Calculated properties

* Tl2Ag2SeS (P21/m), 2 + 2 superlattice: M06-2X absorption edge at α = 10 μm⁻¹ 3.786 eV, reflectance R at λ = 589 nm 21.81 %, 589 nm refractive index 2.752, imaginary part of the refractive index at 589 nm 0.000, 193 nm refractive index 2.648, imaginary part of the refractive index at 193 nm 1.649
* MnNiN (P21212), 2 + 2 superlattice: SevenNet-0 (machine-learned potential) atomic volume 9.8 Å^3/atom
* tetragonal ZrPdPtSi$_2$ (I$\bar{4}$m2, #119): BEEF-vdW mean density of states in a window of roughly ±0.4 eV centred on E$_F$ 0.541 states/eV per atom
* HfTiNb4 (C2/m), 2 + 2 superlattice: r2SCAN+SOC mean density of states in a window of roughly ±0.4 eV centred on E$_F$ 1.392 states/eV per atom
* orthorhombic YSeS (Pmmm, #47), (1,1) superlattice: r²SCAN average distance from S to the nearest atom 2.400 Å
* Sc2Mn2CoAl (C2/m): PBEsol length of lattice vector a 8.808 Å, lattice parameter b 4.693 Å, unit-cell parameter c 4.998 Å, density 5.567 g/cm³, mean nearest-neighbour distance 2.538 Å, β (conventional cell) 124.4 °
* monoclinic ordered Si$_{0.5}$Ge$_{0.5}$O$_2$ (P2$_1$, #4), (4,4) superlattice: HSE06 theoretical E$_{gap}$ 5.88 eV
* tetragonal MoFeIr$_2$ (P4/mmm, #123): r²SCAN length of lattice vector a 3.780 Å, unit-cell parameter c 3.774 Å, density 16.51 g/cm³, mean nearest-neighbour distance 2.671 Å, average distance d$_{avg}$ from Fe to the 12 nearest atoms 2.672 Å
* monoclinic AgPtCu$_2$ (P2/m, #10), (3,3) superlattice: r²SCAN heat of formation -0.01 eV/atom
* MgZnC (F-43m), 1 + 1 superlattice: LDA transverse sound velocity v$_t$ of the polycrystalline aggregate 4.217 km s⁻¹, Debye temperature (elastic) 615.8 K
* tetragonal ordered Ta$_{0.5}$Nb$_{0.5}$VCr (P$\bar{4}$m2, #115), (2,2) superlattice: SevenNet-l3i5 (machine-learned potential) atomic volume 14.6 Å^3/atom
* monoclinic Ba$_2$Sr$_2$AgAuO$_4$F$_2$ (C2/m, #12), (4,4) superlattice: PBEsol bulk modulus B 47 GPa
* Ni4In3Sn3 (P2/c), 2 + 2 superlattice: SG4 atomic volume 17.7 Å^3/atom
* triclinic Sr$_2$Li$_2$BiSbTe$_6$ (P$\bar{1}$, #2), (2,2) superlattice: r²SCAN electron band mass 0.21 m0
* tetragonal Ti$_4$CrMoCo$_2$ (P4/mmm, #123), (1,1) superlattice: WC mean density of states in a window of roughly ±0.4 eV centred on E$_F$ 0.971 states/eV per atom, DOS spin polarization near E$_F$ -5.46 %, highest spin moment of any atom 0.415 μ_B
* tetragonal Hf$_2$Ti$_2$Fe$_3$Ir (P4mm, #99), (2,2) superlattice: PET-OMat-S (machine-learned potential) atomic volume 14.8 Å^3/atom
* InGaSSe$_2$, 2D form, bilayer, 180° twist, Se on top of In: HSE06+D3(BJ) (remark: doubtful: the run may have ended in a false, metastable or unconverged electronic or spin state) VBM depth below vacuum 4.25 eV
* rhombohedral Ca$_4$Zn$_2$Al (R$\bar{3}$m, #166): PET-OMat-S (machine-learned potential) Hill shear modulus 13.53 GPa, Young's modulus (Voigt–Reuss–Hill average) 34.42 GPa, elastic stiffness constant C$_{11}$ 43.71 GPa, elastic stiffness constant C$_{12}$ 22.96 GPa, elastic stiffness constant C$_{13}$ 11.17 GPa, elastic stiffness constant C$_{33}$ 49.05 GPa
* LaZrCo2SiGe (P2/c), 2 + 2 superlattice: r²SCAN average distance d$_{avg}$ from Ge to the 4 nearest atoms 2.567 Å, average distance d$_{avg}$ from Si to the 4 nearest atoms 2.391 Å
* hexagonal ordered AgAl$_{0.5}$Ga$_{0.5}$O$_2$ (P$\bar{6}$m2, #187), (2,2) superlattice: OFR2 heat of formation -1.69 eV/atom
* triclinic Ag$_2$AlFeCl$_6$I$_2$ (P1, #1), (1,1) superlattice: r²SCAN (remark: doubtful) electron band mass 4.68 m0
* orthorhombic V$_2$RuPt (Pmmm, #47), (1,1) superlattice: r²SCAN average distance d$_{avg}$ from Ru to the 12 nearest atoms 2.672 Å
* tetragonal Fe$_2$Co$_2$Al$_3$Si (P4mm, #99), (2,2) superlattice: MACE-MPA-0 (machine-learned potential) bulk modulus B 198 GPa
* trigonal Au$_6$CuPdIn$_2$ (P3m1, #156), (1,1) superlattice: PBEsol atomic volume 19.0 Å^3/atom
* PrCuO3 (R-3c): PBEsol mean density of states in a window of roughly ±0.4 eV centred on E$_F$ 1.351 states/eV per atom, DOS spin polarization near E$_F$ 74.41 %, highest spin moment of any atom 1.504 μ_B
* rhombohedral CrMoGe$_2$O$_4$ (R$\bar{3}$m, #166), (1,1) superlattice: BEEF-vdW magnetic moment per atom 0.37 μB/atom
* rhombohedral Ta$_3$Ti$_3$Ge$_2$ (R32, #155), (1,1) superlattice: PBEsol atomic volume 16.1 Å^3/atom
* A15 trichromium silicide: rSCAN mean density of states in a window of roughly ±0.4 eV centred on E$_F$ 0.645 states/eV per atom
* orthorhombic Sc$_2$SiSe (Cmcm, #63): r²SCAN atomic volume 19.2 Å^3/atom
* monoclinic ordered GeHf$_{0.5}$Zr$_{0.5}$O$_3$ (Pc, #7), (2,2) superlattice: SevenNet-l3i5 (machine-learned potential) bulk modulus B 103 GPa
* Sb2SSe2, sheet: HSE03 VBM depth below vacuum 5.68 eV
* orthorhombic TiRu$_3$Al$_2$ (Cmmm, #65): MS-B86bl (remark: doubtful: it includes the strain energy of another functional's geometry) heat of formation -0.77 eV/atom